Relaxed structures from a DFT study of these cases:
- the reaction Sr* + F* + HNMe2(g) → Sr(NMe2)* + HF(g) at a top Sr atom (originally bonded to 7 F) on SrF2(111)
- the reaction Sr(NMe2)* + F* → Sr vacancy + SrF(NMe2)(g) at a top Sr atom (originally bonded to 7 F) on SrF2(111)
- the reaction Sr* + 2 F* → Sr vacancy + SrF2(g) at a top Sr atom (originally bonded to 7 F) on SrF2(111)
- the reaction Sr* + 2 F* + HNMe2(g) → Sr vacancy + SrF(NMe2)(g) + HF(g) at a top Sr atom (originally bonded to 7 F) on SrF2(111)
- the etch reaction SrF2(s) + HNMe2(g) → SrF(NMe2)(g) + HF(g) of bulk SrF2 (Fm-3m)
- the reaction Sr* + F* + Ga(NMe2)3(g) → Sr(NMe2)* + GaF(NMe2)2(g) at a top Sr atom (originally bonded to 7 F) on SrF2(111)
- the reaction Sr* + 2 F* + Ga(NMe2)3(g) → Sr vacancy + SrF(NMe2)(g) + GaF(NMe2)2(g) at a top Sr atom (originally bonded to 7 F) on SrF2(111)
- a top Sr atom (originally bonded to 7 F) carrying 1 NMe2 (the surface has 1 F fewer) on SrF2(111)

They can include metastable forms and reference structures, such as a clean host or a free molecule. Learned potentials proposed many of the starting structures, and made any amorphous part.

A slab (C2F53H6NSr27), relaxed in r2SCAN+rVV10 with the first 18 atoms held:
89
Lattice="12.2258 0 0 6.1129 10.5879 0 0 0 27.5" pbc="T T F"
F 2.039 3.528 6.001
F 6.114 3.528 6.001
F 10.19 3.528 6
F 4.077 7.057 6.001
F 8.152 7.057 6.001
F 12.227 7.057 6.001
F 6.114 10.587 6.001
F 10.19 10.587 6
F 14.265 10.586 6.001
Sr 4.076 2.352 6.808
Sr 8.152 2.352 6.808
Sr 12.227 2.352 6.808
Sr 6.114 5.881 6.809
Sr 10.189 5.881 6.808
Sr 14.265 5.881 6.808
Sr 8.152 9.41 6.808
Sr 12.227 9.41 6.808
Sr 16.302 9.41 6.809
F 12.227 4.704 7.649
F 14.266 8.234 7.649
F 2.039 1.174 7.651
F 6.115 1.176 7.657
F 10.189 1.176 7.653
F 4.077 4.704 7.651
F 8.151 4.703 7.657
F 6.116 8.234 7.651
F 10.189 8.235 7.65
F 12.227 2.349 9.282
F 4.076 2.351 9.284
F 8.153 2.35 9.286
F 6.115 5.882 9.285
F 10.186 5.88 9.284
F 14.265 5.881 9.28
F 8.152 9.41 9.289
F 12.227 9.413 9.285
F 16.305 9.413 9.281
Sr 2.039 1.176 10.127
Sr 6.119 1.183 10.139
Sr 10.188 1.176 10.127
Sr 4.076 4.705 10.128
Sr 8.148 4.697 10.139
Sr 12.227 4.703 10.121
Sr 6.114 8.233 10.128
Sr 10.189 8.234 10.125
Sr 14.267 8.235 10.121
F 4.088 0.009 10.976
F 12.215 0.006 10.979
F 2.036 3.525 10.967
F 6.107 3.532 10.972
F 10.193 3.524 10.971
F 8.15 7.043 10.977
F 4.077 7.061 10.967
F 12.231 7.054 10.962
F 14.27 10.585 10.972
F 2.035 1.17 12.597
F 6.165 1.197 12.637
F 10.151 1.198 12.627
F 8.159 4.649 12.637
F 4.043 4.724 12.604
F 12.227 4.692 12.597
F 6.116 8.24 12.598
F 10.18 8.239 12.588
F 14.276 8.24 12.598
Sr 4.079 -0.001 13.443
Sr 14.26 3.528 13.446
Sr 8.153 7.054 13.443
Sr 12.231 7.055 13.429
Sr 16.3 7.062 13.447
Sr 10.219 3.524 13.451
Sr 6.072 3.553 13.486
Sr 6.121 10.582 13.452
Sr 14.283 10.564 13.453
F 10.21 5.904 14.21
F 12.217 9.381 14.211
F 4.043 2.339 14.251
F 12.231 2.341 14.252
F 6.109 5.916 14.251
F 14.257 5.886 14.253
F 8.156 9.408 14.251
F 16.314 9.413 14.253
N 7.918 2.485 14.98
H 6.67 0.802 15.34
H 8.765 4.402 15.348
C 7.422 1.427 15.84
C 8.594 3.436 15.843
H 8.203 0.738 16.24
H 9.579 3.096 16.242
H 6.911 1.813 16.739
H 8.006 3.686 16.744

A slab (C2F53H6NSr27), relaxed in r2SCAN+rVV10 with the first 18 atoms held:
89
Lattice="12.2258 0 0 6.1129 10.5879 0 0 0 27.5" pbc="T T F"
F 2.039 3.528 6.001
F 6.114 3.528 6.001
F 10.19 3.528 6
F 4.077 7.057 6.001
F 8.152 7.057 6.001
F 12.227 7.057 6.001
F 6.114 10.587 6.001
F 10.19 10.587 6
F 14.265 10.586 6.001
Sr 4.076 2.352 6.808
Sr 8.152 2.352 6.808
Sr 12.227 2.352 6.808
Sr 6.114 5.881 6.809
Sr 10.189 5.881 6.808
Sr 14.265 5.881 6.808
Sr 8.152 9.41 6.808
Sr 12.227 9.41 6.808
Sr 16.302 9.41 6.809
F 4.076 4.704 7.649
F 6.114 8.234 7.649
F 2.038 1.176 7.653
F 6.114 1.174 7.651
F 10.191 1.176 7.657
F 8.152 4.704 7.651
F 12.227 4.703 7.657
F 10.191 8.235 7.651
F 14.264 8.234 7.651
F 4.076 2.349 9.282
F 8.152 2.35 9.284
F 12.228 2.351 9.287
F 6.114 5.881 9.281
F 10.19 5.882 9.283
F 14.262 5.88 9.285
F 8.153 9.412 9.282
F 12.227 9.411 9.29
F 16.302 9.413 9.286
Sr 2.036 1.176 10.128
Sr 6.115 1.176 10.128
Sr 10.194 1.183 10.14
Sr 4.077 4.702 10.121
Sr 8.152 4.705 10.129
Sr 12.222 4.697 10.139
Sr 6.116 8.234 10.121
Sr 10.189 8.233 10.128
Sr 14.265 8.234 10.127
F 4.063 0.007 10.98
F 8.164 0.009 10.978
F 2.043 3.525 10.971
F 6.111 3.525 10.967
F 10.182 3.533 10.974
F 12.224 7.042 10.977
F 4.08 7.055 10.962
F 8.153 7.061 10.968
F 6.118 10.584 10.973
F 1.996 1.198 12.629
F 6.11 1.169 12.598
F 10.243 1.198 12.641
F 4.077 4.692 12.597
F 8.12 4.723 12.604
F 12.233 4.651 12.637
F 6.125 8.239 12.598
F 10.192 8.241 12.597
F 14.254 8.239 12.588
Sr 8.154 -0.001 13.445
Sr 6.11 3.527 13.447
Sr 4.08 7.054 13.43
Sr 8.151 7.061 13.447
Sr 12.227 7.055 13.445
Sr 2.069 3.527 13.451
Sr 10.148 3.555 13.49
Sr 6.131 10.557 13.453
Sr 10.195 10.584 13.452
F 4.08 2.342 14.248
F 8.119 2.34 14.25
F 10.183 5.918 14.249
F 14.285 5.904 14.209
F 12.231 9.409 14.249
F 16.291 9.378 14.209
F 6.107 5.884 14.251
F 8.163 9.41 14.251
N 11.996 2.499 14.995
H 10.722 0.832 15.333
H 12.882 4.392 15.394
C 11.495 1.429 15.836
C 12.703 3.417 15.868
H 12.27 0.714 16.204
H 13.689 3.049 16.24
H 11.01 1.799 16.756
H 12.136 3.655 16.785

A molecule (C2FH6NSr), relaxed in r2SCAN+rVV10:
11
C2FH6NSr
Sr -0.976 2.237 -0.222
F -2.273 3.223 1.122
N -0.102 0.144 0.045
C -0.089 -0.99 0.93
C 0.737 -0.118 -1.095
H 0.924 -1.227 1.308
H -0.456 -1.914 0.447
H -0.724 -0.805 1.801
H 1.798 -0.3 -0.838
H 0.747 0.74 -1.799
H 0.414 -0.989 -1.698
